Computed values

At the rev-vdW-DF2//r2SCAN+rVV10 level, the reaction Ru(cymene)(chd) → C16H21Ru* + H* (by C-H scission; Ru(cymene)(chd) = (1,3-cyclohexadiene)(p-cymene)ruthenium) on amorphous WO₃, OH coverage 4.1 nm⁻² (native WOx model) (1.46 nm² cell) (remark: r2SCAN+rVV10 missed its lab check on barriers; a lower path may exist; one patch of a glass that a learned potential made) shows an apparent barrier (transition state vs. separated reactants) of 0.47 eV.